Computed values

The reaction [C4H10O3P]* + Mo(CO)6 → [C4H10O3P]Mo(CO)5* + CO at a full inhibitor layer of butylphosphonic acid (bound by BuPO3H2 + OH* → PC4H10O3* + H2O; 3.4 per nm²), less one molecule per cell, on amorphous SiO2 with 4.1 OH per nm² (1.45 nm² cell, gas at 10 Pa) was studied in transition-state theory on optB88-vdW//r2SCAN+rVV10 (remark: not checked against measurements; one patch of a glass that a learned potential made; the separated products may be too high; the slab has a lower form; with estimated vibrations), where its Arrhenius activation energy for desorption of the gaseous product at 250 °C equals 0.16 eV and its log10 of the desorption rate constant of the gaseous product in s⁻¹ at 250 °C equals 12.0.